Simulation summary

Tricarbonyl(2,3-dimethylbutadiene)ruthenium adsorbed on F-terminated TiN(111) (a full F monolayer on the sites of the next N layer) (in-plane cell area 0.93 nm²) was studied in transition-state theory on r2SCAN+rVV10 (remark: not checked against measurements), where its common logarithm of k_des in s⁻¹ for the molecularly adsorbed species leaving intact at 150 °C equals 12.0.
Bis(ethylcyclopentadienyl)ruthenium adsorbed on a full inhibitor layer of octylphosphonic acid (bound by OctPO3H2 + OH* → PC8H18O3* + H2O; 4.1 per nm²) on OH-terminated amorphous SiO2 (4.1 OH nm⁻²) (in-plane cell area 1.45 nm²) was studied in transition-state theory on r2SCAN+rVV10 (remark: not checked against measurements; one patch of a glass that a learned potential made; the slab has a lower form; with estimated vibrations), where its common logarithm of k_des in s⁻¹ for the molecularly adsorbed species leaving intact at 150 °C equals 12.1.
Tricarbonyl(trimethylenemethane)ruthenium adsorbed on a full inhibitor layer of thiophene (bound by thiophene → C4H3S* + ½ H2; 4.7 per nm²), less one molecule per cell, on bare Cu(111) (1.48 nm² cell) was studied in transition-state theory on r2SCAN+rVV10 (remark: not checked against measurements; the inhibitors move aside, over an unknown barrier; with estimated vibrations), where its common logarithm of k_des in s⁻¹ for the molecularly adsorbed species leaving intact at 150 °C equals 12.3.